Computed values

When the Mössbauer signal from 193Ir nuclei in Mn$_{3}$IrGe (manganese iridium germanide) [P2$_{1}$3] is calculated with r2SCAN, the isomer shift (IS) at the Ir site relative to Ir metal is 0.37 mm/s.
We ran r2SCAN on the 193Ir Mössbauer spectrum of Y2IrCu [P4/mmm] and found that its isomer shift (IS) at the Ir site relative to Ir metal is 1.84 mm/s.